Computed values

Calculations on Gd<sub>6</sub>WO<sub>12</sub> (space group R-3, rhombohedral) with HSE06 yield a static k value of 25.5.
With HSE06, we obtain for Ga8O5(BO4)(BO3)3 (space group Cm) a mean atomic volume of 11.3 Å³/atom.
With r2SCAN, we obtain for Y<sub>4</sub>PdCd (space group F-43m, cubic) a net spin moment of 0.00 μB per atom.
Calculations on Ta<sub>2</sub>S (space group P4/nmm, tetragonal) with Eliashberg theory (on r²SCAN's linear response, with PBEsol's spin-orbit correction) yield a superconducting coherence length in the clean limit of 63.5 nm, a λ<sub>ep</sub>⟨(ħω)²⟩ in r²SCAN, including any correction for spin–orbit coupling of 204 meV² and a r2SCAN logarithmically averaged phonon energy ħω_log, with the spin-orbit coupling correction if any of 12.0 meV.
With r2SCAN, we obtain for BaPdGa (space group Pnma, orthorhombic) a mean atomic volume of 26.1 Å³/atom.
With r2SCAN, we obtain for La<sub>3</sub>Au<sub>3</sub>Bi<sub>4</sub> (space group I-43d, cubic) a net spin moment of 0.00 μB per atom.
Calculations on CaTa<sub>4</sub>VO<sub>12</sub> (space group P1, triclinic) with Boltzmann equation in r²SCAN+U (remark: without scattering by spins) yield a κ<sub>lat</sub> anisotropy ratio (max/min) at 300 K from BTE calculations using r2SCAN with a Hubbard U correction of 1.58, a lattice thermal conductivity along the least conductive direction at 300 K (BTE, r2SCAN+U) of 2.83 W m-1 K-1 and a Tr(κ<sub>ph</sub>)/3 at 300 K from the phonon Boltzmann equation at the r2SCAN+U level of 3.67 W m-1 K-1.
Calculations on RbHI<sub>2</sub> (space group I4/mcm, tetragonal) with r2SCAN yield a mean atomic volume of 38.2 Å³/atom.